* Si on C's site near the interface of SiO2 on the polar faces of 4H-SiC, 3.0 Å into the 4H-SiC from interface 2, the C face, (000-1), of 4H-SiC against SiO2, at a site bonded to 4 Si: DFT-HSE06 (remark: one site in one model; a metastable level; this method missed its lab check) transition level above valence band of 4H-SiC (-1/-2) 3.01 eV, transition level below conduction band of 4H-SiC (-1/-2) 0.12 eV, transition level above valence band of amorphous SiO2 (-1/-2) 5.41 eV, transition level below conduction band of amorphous SiO2 (-1/-2) 2.07 eV